Computed values

HSE06 run on WIrCo2 [Cmcm], (110) surface, 9.1 Å film finished: near-Fermi-level density of states (DOS, window half-width ≈ 0.2 eV) = 0.423 states/eV per atom, near-E_F spin polarization = 6.24 %, largest local magnetic moment (spin contribution) = 1.881 μ_B
PBEsol run on PdZn5(010) surface [Cmmm, orthorhombic], t_film = 5.8 Å (remark: doubtful) finished: near-Fermi-level density of states (DOS, window half-width ≈ 0.2 eV) = 0.400 states/eV per atom
HSE06 run on BaAg2BSe4(100) surface [I-42m, tetragonal], t_film = 17.0 Å finished: near-Fermi-level density of states (DOS, window half-width ≈ 0.2 eV) = 0.297 states/eV per atom
WC run on Au6Ag2Ge [Cmmm, orthorhombic] finished: near-Fermi-level density of states (DOS, window half-width ≈ 0.2 eV) = 0.331 states/eV per atom
HSE06 run on Sr6Rh2Ag [P-31m], (11-20) surface, 14.7 Å film finished: near-Fermi-level density of states (DOS, window half-width ≈ 0.2 eV) = 0.608 states/eV per atom
rev-vdW-DF2 run on La2SnSe5, (100)-oriented film, ≈12-Å-thick layer, indices in the ordered crystal's lattice basis finished: near-Fermi-level density of states (DOS, window half-width ≈ 0.2 eV) = 0.132 states/eV per atom
HSEsol run on Ag4Cu3 [C2/m], (100) surface, 9.4 Å film finished: near-Fermi-level density of states (DOS, window half-width ≈ 0.2 eV) = 0.235 states/eV per atom
r2SCAN run on GdPdAl(10-10) surface [P-62m, hexagonal], t_film = 6.2 Å (remark: doubtful) finished: near-Fermi-level density of states (DOS, window half-width ≈ 0.2 eV) = 0.733 states/eV per atom
r2SCAN run on HfIrCoAl(110) surface [F-43m, cubic], t_film = 6.5 Å finished: near-Fermi-level density of states (DOS, window half-width ≈ 0.2 eV) = 0.501 states/eV per atom, near-E_F spin polarization = -11.00 %, largest local magnetic moment (spin contribution) = 1.372 μ_B
PBEsol run on In2AuCoSb2 [R-3m], (11-20) surface, 6.7 Å film finished: near-Fermi-level density of states (DOS, window half-width ≈ 0.2 eV) = 0.609 states/eV per atom
r2SCAN run on CoGa2Al6(001) surface [Immm, orthorhombic], t_film = 18.7 Å finished: near-Fermi-level density of states (DOS, window half-width ≈ 0.2 eV) = 0.333 states/eV per atom
LDA run on Ta2Nb5(0001) surface [R-3m, rhombohedral], t_film = 6.6 Å finished: near-Fermi-level density of states (DOS, window half-width ≈ 0.2 eV) = 1.064 states/eV per atom
r²SCAN+SOC run on Zr2MoB6(10-10) surface [P6/mmm, hexagonal], t_film = 18.6 Å finished: near-Fermi-level density of states (DOS, window half-width ≈ 0.2 eV) = 0.386 states/eV per atom
HSE06 run on Fe3Co2Pt4Ni [Pmm2], (110) surface, 6.4 Å film finished: near-Fermi-level density of states (DOS, window half-width ≈ 0.2 eV) = 0.279 states/eV per atom, near-E_F spin polarization = -17.11 %, largest local magnetic moment (spin contribution) = 3.618 μ_B
PBEsol run on Ba2Au6AgZn(010) surface [C2/m, monoclinic], t_film = 13.8 Å finished: near-Fermi-level density of states (DOS, window half-width ≈ 0.2 eV) = 0.332 states/eV per atom
HSE06 run on ScAlGe(100) surface [C2/m, monoclinic], t_film = 8.2 Å finished: near-Fermi-level density of states (DOS, window half-width ≈ 0.2 eV) = 0.344 states/eV per atom